GGA-PBEsol predicts that PtBaAs₂ in #63 has an e-ph-limited resistivity at room temperature, minimised over current direction of 22.54 μΩ-cm, a resistivity anisotropy ρ_max/ρ_min of 4.11, a Ziman resistivity ρ_e-ph at T = 77 K of 6.33 μΩ-cm, a temperature coefficient of the phonon-limited resistivity at room temperature of 0.349 % per K, a Drude scattering time τ at room temperature of 9.2 fs and a Drude plasma frequency ω_p from PBEsol of 4.02 eV.

GGA-PBEsol gives C16 NiZr₂ an e-ph-limited resistivity at room temperature, minimised over current direction of 66.36 μΩ-cm, a resistivity anisotropy ρ_max/ρ_min of 1.10, a Ziman resistivity ρ_e-ph at T = 77 K of 11.97 μΩ-cm, a temperature coefficient of the phonon-limited resistivity at room temperature of 0.354 % per K, a Drude scattering time τ at room temperature of 6.1 fs and a Drude plasma frequency ω_p from PBEsol of 3.44 eV.